Computed values

crystal	symmetry	case	method	electron effective mass m* [m₀]
Pb7Se3Te4	R-3m	uniaxially strained by -1.6% along [0001]	r2SCAN meta-GGA	0.15
Al5CuSe6S2	R3m	-	DFT (PBEsol)	0.18
Ga7N2P2As3	Cm	-	HSE06 hybrid DFT	0.11
Pb3STeSe	C2/m	-1.2% biaxial strain in the (100) plane	AM05	0.13
HgZn3S2Se2	Pmm2	-	DFT (PBEsol)	0.08
C2H8N2	P2_1/c	under 2 GPa	DFT-LDA	0.57
Cd2PbSeTe2	P3m1	under 1 GPa	HSE06 hybrid DFT	0.69
CdCN2	R-3m	-2.4% biaxial strain in the (0001) plane	vdW-DF-cx	0.71